Simulation summary

Q: What does r²SCAN+rVV10 give for Sc2S (P63/mmc, No. 194)?
A: The density of states within about 0.2 eV of the Fermi energy is 1.610 states/eV per atom.